Ga₉Ru₂La₃ (Immm) by r2SCAN -> plasma frequency 1.83 eV, vF,rms 3.22 ×10⁵ m/s, ρ0 × λ 54.2 ×10⁻¹⁶ Ω m², lowest free-carrier plasma energy 1.63 eV, maximum Drude plasma frequency 2.15 eV, ρ0λ along the best axis 44.5 ×10⁻¹⁶ Ω m²
RuVTa₂ (P4/mmm) by r2SCAN -> imaginary part of the interband dielectric function at 3 eV 20, imaginary part of the interband dielectric function at 5 eV 15